Simulation summary

Compound	Space group	experiment	Method	Remark	Result
carbon	Fd3̄m	zone-centre LO phonon = 39.96 THz (diamond)	AM05	the same as without the splitting, since it has no polar mode	highest vibrational frequency at Γ including longitudinal-transverse optical splitting 1313 1/cm
FeSb2O4	P42/mbc	-	PBEsol	the same as without the splitting, since it is a metal in PBEsol	highest vibrational frequency at Γ including longitudinal-transverse optical splitting 659 1/cm
anatase (titanium(IV) oxide)	-	-	PBEsol	-	highest vibrational frequency at Γ including longitudinal-transverse optical splitting 841 1/cm
trimanganese tetroxide	I4₁/amd	-	PBEsol+U, on the crystal relaxed again in that	-	highest vibrational frequency at Γ including longitudinal-transverse optical splitting 676 1/cm
orthorhombic strontium bismuth niobium oxide	-	-	RPBE	-	highest vibrational frequency at Γ including longitudinal-transverse optical splitting 827 1/cm
antimonselite (antimony(III) selenide)	-	-	PBEsol	-	highest vibrational frequency at Γ including longitudinal-transverse optical splitting 216 1/cm
tetragonal BiOBr	P4/nmm	-	HSE06	-	highest vibrational frequency at Γ including longitudinal-transverse optical splitting 538 1/cm
fluorite-type SrCl2	Fm-3m	zone-centre LO phonon = 243 cm⁻¹ (fluorite)	r2SCAN0	-	highest vibrational frequency at Γ including longitudinal-transverse optical splitting 231 1/cm; LO phonon frequency at Γ 231 1/cm
perovskite neodymium gallium oxide	-	-	r2SCANh	-	highest vibrational frequency at Γ including longitudinal-transverse optical splitting 712 1/cm
titanium(III) nitride	-	-	HSE06+D3	the same as without the splitting, since it is a metal in HSE06+D3	highest vibrational frequency at Γ including longitudinal-transverse optical splitting 588 1/cm
1T-vanadium(IV) selenide	-	-	PBE	the same as without the splitting, since it is a metal in PBE	highest vibrational frequency at Γ including longitudinal-transverse optical splitting 341 1/cm
Ti2AlC MAX phase	P63/mmc	-	r2SCAN0	the same as without the splitting, since it is a metal in r²SCAN0	highest vibrational frequency at Γ including longitudinal-transverse optical splitting 671 1/cm
antifluorite dimagnesium silicide	-	zone-centre LO phonon = 350 cm⁻¹ (300 K, free-carrier Drude term subtracted, dispersive Fourier reflection spectroscopy)	r2SCAN+D4	-	highest vibrational frequency at Γ including longitudinal-transverse optical splitting 357 1/cm; LO phonon frequency at Γ 357 1/cm
perovskite potassium trifluorocuprate(II)	I4/mcm	-	PBE	-	highest vibrational frequency at Γ including longitudinal-transverse optical splitting 476 1/cm
1T-platinum disulphide	-	-	HSEsol	-	highest vibrational frequency at Γ including longitudinal-transverse optical splitting 355 1/cm
triniobium octabromide	R3̄m	-	r2SCAN+rVV10	with HSE06's ε∞	highest vibrational frequency at Γ including longitudinal-transverse optical splitting 308 1/cm
scheelite-type SrMoO4	I41/a	-	HSE06	-	highest vibrational frequency at Γ including longitudinal-transverse optical splitting 942 1/cm
chalcopyrite zinc germanium diphosphide	I4̄2d	-	revPBE+D3	-	highest vibrational frequency at Γ including longitudinal-transverse optical splitting 411 1/cm
MgAl2O4 spinel	Fd-3m	-	PBE	-	highest vibrational frequency at Γ including longitudinal-transverse optical splitting 813 1/cm
rock-salt LiBr	Fm-3m	zone-centre LO phonon = 325 cm⁻¹ (NaCl type, infrared reflectivity oscillator fit)	r2SCAN0	-	highest vibrational frequency at Γ including longitudinal-transverse optical splitting 340 1/cm; LO phonon frequency at Γ 340 1/cm
double perovskite barium magnesium tungstate	Fm3̄m	-	r2SCAN+D4	-	highest vibrational frequency at Γ including longitudinal-transverse optical splitting 816 1/cm
InTe	Fm-3m	-	r2SCAN	the same as without the splitting, since it is a metal in r²SCAN	highest vibrational frequency at Γ including longitudinal-transverse optical splitting 81.9 1/cm
gahnite (zinc aluminate)	-	-	r2SCAN	-	highest vibrational frequency at Γ including longitudinal-transverse optical splitting 832 1/cm
orthorhombic aluminium tungstate	-	-	r2SCAN+rVV10	-	highest vibrational frequency at Γ including longitudinal-transverse optical splitting 1065 1/cm
rock salt barium monoselenide	-	zone-centre LO phonon = 156 cm⁻¹	r2SCAN+rVV10	-	highest vibrational frequency at Γ including longitudinal-transverse optical splitting 175 1/cm; LO phonon frequency at Γ 175 1/cm
RbCoF3	Pm-3m	-	AM05	the same as without the splitting, since it is a metal in AM05	highest vibrational frequency at Γ including longitudinal-transverse optical splitting 356 1/cm
rock-salt CrN	Fm-3m	-	optB88-vdW	the same as without the splitting, since it is a metal in optB88-vdW	highest vibrational frequency at Γ including longitudinal-transverse optical splitting 537 1/cm
rutile-type manganous fluoride	-	-	B3LYP	-	highest vibrational frequency at Γ including longitudinal-transverse optical splitting 476 1/cm
CsCl-type CsBr	Pm-3m	zone-centre LO phonon = 112 cm⁻¹ (infrared reflectivity oscillator fit)	r2SCAN+D4	-	highest vibrational frequency at Γ including longitudinal-transverse optical splitting 111 1/cm; LO phonon frequency at Γ 111 1/cm
sodium iodide	Fm3̄m	zone-centre LO phonon = 21.8 meV (300 K)	HSE06+D3	-	highest vibrational frequency at Γ including longitudinal-transverse optical splitting 189 1/cm; LO phonon frequency at Γ 189 1/cm
Ta4AlC3	P63/mmc	-	r2SCANh	the same as without the splitting, since it is a metal in r²SCANh	highest vibrational frequency at Γ including longitudinal-transverse optical splitting 722 1/cm
AlB2-type MgB2	P6/mmm	-	vdW-DF2	the same as without the splitting, since it is a metal in vdW-DF2	highest vibrational frequency at Γ including longitudinal-transverse optical splitting 674 1/cm